Computed values

At the DFT-r2SCAN level, CdTe:In (F-43m, N_In = 9.0×10²⁰ cm⁻³, 6.25% of Cd sites) (without spin-orbit coupling, r2SCAN+rVV10 cell size and shape kept as before doping, periodically spaced neutral dopants) (remark: not checked against measurements; its carriers are neither clearly free nor bound) shows a change in energy on doping of the lowest component of the split majority-spin conduction band edge of -0.263 eV, a lowest majority-spin CBM sublevel spectral weight of 85 %, a majority-spin energy shift due to doping of the second-lowest-lying level of the split conduction band bottom of 0.785 eV and a percentage spectral weight of the second-lowest split CBM level, majority-spin channel of 14 %.